{"compound": "PdCu4Al2", "space_group": "I4/mmm", "method": "r2SCAN", "bare conduction-electron plasma energy E_p [eV]": 7.47, "unscreened plasma energy (minimum over polarisation directions) [eV]": 7.05, "energy of the lowest-lying plasmon [eV]": 15.80, "−ε′/ε″ (633 nm)": 1.8, "solar energy absorption of an opaque layer [%]": 24, "visible transmittance T_vis at a film thickness of 10 nm [%]": 46}